LAK on r2SCAN geometries gives an O atom (neighbours Ga at 1.82 Å (which has 4 O), Zn at 1.98 Å (4 O), In at 2.04 Å (5 O); 2.95 Å from the defect) at interstitial H (charge -1; as H on metal; nearest metals In at 1.8 Å, Ga at 2.8 Å, In at 3.1 Å, In at 3.1 Å and Zn at 3.2 Å) in underdense amorphous InGaZnO4 of density 4.75 g/cm³ (remark: such values missed their lab check; a learned potential made the glass; usually not the lowest form at this charge) a quadrupole coupling C_Q of ¹⁷O of 3.59 MHz and a field-gradient asymmetry η of 0.86.